Computed values

LAK + Boltzmann transport with a constant mean free path run on ScPd2Ga in Fm-3m, r2SCAN structure (remark: the same calculation in r2SCAN missed its lab check; the lattice has imaginary phonons at 295 K in one or more functionals) finished: ordinary weak-field Hall coefficient at 295 K (negative if electron-like) = 1.01 ×10⁻¹⁰ m³/C
r²SCAN with spin–orbit coupling + Boltzmann transport with a constant mean free path run on anti-ThCr2Si2-type La₂BiO₂, r2SCAN structure (remark: the same calculation in r2SCAN missed its lab check; so anisotropic that a polycrystal's value can lie far from the mean; numerically unsure, as it hardly conducts in one direction) finished: ordinary weak-field Hall coefficient at 295 K (negative if electron-like) (field along a) = 18.4 ×10⁻¹⁰ m³/C, ordinary weak-field Hall coefficient at 295 K (negative if electron-like) (field along c) = -0.427 ×10⁻¹⁰ m³/C, ordinary weak-field Hall coefficient at 295 K (negative if electron-like) (averaged over directions) = 12.1 ×10⁻¹⁰ m³/C